DFT results

PBE0-D3(BJ)//ωB97X-D3(BJ) run on the gas-phase dissociative electron attachment e⁻ + [TaF5]2 → TaF5⁻ + TaF5 (remark: not checked against measurements) finished: thermodynamic energy threshold E_thr at 0 K = -0.13 eV